At the LDA level, the Y₃C₂ (112̄0) surface (No. 166) (9.0 Å film) shows an E_vac − E_F of 2.9 eV. At the SG4 level, neutral antisite platinum on the zirconium sublattice (Pt_Zr) in Ga₂PdPtZr₂ (No. 187) (36-atom cell) shows a density of states N(E) averaged over approximately E_F ± 0.4 eV of 0.605 states/eV per atom. According to HSE06, a slab model of the (101̄0) surface of Na₃Ba₃As₂Bi (about 7 Å thick (on the ordered crystal's own axes), with Sr for the outermost Ba) has an electron affinity (EA) of 2.3 eV. According to r2SCAN, AuPd₂Te₆ (No. 162) has a lattice parameter a of 7.133 angstrom, a unit-cell edge length c of 5.175 angstrom, a ρ of 8.559 g/cc, an average nearest-neighbour interatomic distance of 2.741 angstrom and a minimum distance between any two atoms of 2.729 angstrom. According to PBEsol, Al₃NiPtRh (No. 99) has a density of states N(E) averaged over approximately E_F ± 0.4 eV of 0.394 states/eV per atom. According to HSE06, the Ti₃Ge (100) surface (No. 63) (9.0 Å film) has a density of states N(E) averaged over approximately E_F ± 0.2 eV of 0.557 states/eV per atom. According to HSE06, a neutral magnesium vacancy (V_Mg) (site 2 of 3) in Cd₃Mg₃S₂Se₄ (No. 8) (36-atom cell) has a theoretical width of the largest electronic gap close to E_F of 1.993 eV, a theoretical energy gap between occupied and unoccupied states of 0.085 eV, a total magnetization of the cell of 2 μ_B and a maximum local spin moment of 0.430 μ_B. At the HSE06 level, Ag2Zn2TeO6 (C2/m) shows a lattice parameter a of 5.364 angstrom, a lattice parameter b of 9.219 angstrom, a unit-cell edge length c of 6.377 angstrom, a ρ of 6.079 g/cc, an average nearest-neighbour interatomic distance of 1.989 angstrom and a β (conventional cell) of 99.01 deg. At the PBEsol level, Ti4VFe5 (P4/mmm) shows a bulk modulus K of 215 GPa. At the HISS level, V₅Se₂S₂ (No. 12) shows a density of states N(E) averaged over approximately E_F ± 0.4 eV of 0.391 states/eV per atom. According to r2SCAN, an aluminum-for-germanium substitution (Al_Ge) in Ba₅Ge₂Bi (No. 69) (1 in 8) has a lattice parameter a of 12.59 angstrom, a lattice parameter b of 12.57 angstrom, a unit-cell edge length c of 16.38 angstrom, an average distance from the dopant site to its nearest neighbor of 2.725 angstrom and a change in average atomic volume of 0.746 %. At the LDA level, BiGaSn₂In₄ (No. 115) shows a density of states N(E) averaged over approximately E_F ± 0.4 eV of 0.483 states/eV per atom.